DFT results

Within r2SCAN with semicore states, an In atom (bonded to 5 O at 2.07 to 2.17 Å) in amorphous InGaZnO4 of low density (4.75 g/cm³) (defect-free, quenched sample 5) (remark: such values missed their lab check, which had only other elements; a learned potential made the glass) is found to have a C_Q(¹¹⁵In) of 124 MHz.